First-principles data

Crystal  Symmetry  System  Functional  Remark  Result
MgGd3O  R-3m  -  r²SCAN  -  mean density of states in a window of roughly ±0.4 eV centred on E$_{F}$ 0.770 states/eV per atom; largest single-site spin moment (m$_{max}$) 7.133 Bohr magnetons
Ti$_{3}$VW$_{2}$Rh$_{3}$Ga$_{3}$  Imm2, orthorhombic  -  GGA-PBEsol  not the ground state  mean atomic volume 14 Å³/atom
SnSi$_{5}$ (tin silicide)  Imm2, orthorhombic  -4.5% uniaxial strain along [001]  GFN1-xTB (tight binding)  -  energy relative to the unstrained structure 11.19 meV atom⁻¹; uniaxial stress (tension positive) -3.242 GPa
NbSnS$_{2}$Se$_{2}$  P-3m1, trigonal  +1.2% biaxial strain in the (0001) plane  DFT-LDA  -  mean density of states in a window of roughly ±0.2 eV centred on E$_{F}$ 0.360 states/eV per atom; energy relative to the unstrained structure 2.915 meV atom⁻¹; mean in-plane normal stress in the tension-positive convention 1.897 GPa
Ti-Rh-Au compound Ti$_{4}$RhAu  P4/mmm, tetragonal  -  WC  -  mean atomic volume 16 Å³/atom
V-Zn compound VZn$_{2}$  P6/mmm, hexagonal  -  r²SCAN  not the ground state; doubtful  basal-plane ρλ 46.55 10⁻¹⁶ Ω m²; ρ × λ parallel to the c axis 8.926 10⁻¹⁶ Ω m²
Ag$_{3}$NbSeTe$_{3}$  R3m, rhombohedral  -  r²SCAN0  -  theoretical band gap 1.3 eV
Hg$_{3}$SnSeTe$_{3}$  P4/mmm, tetragonal  on the lattice of Pb3SnSeTe3  PET-OMAD-S (machine-learned potential)  -  lowest ω$_{opt}$(Γ) (< 0 if imaginary) -56.24 1/cm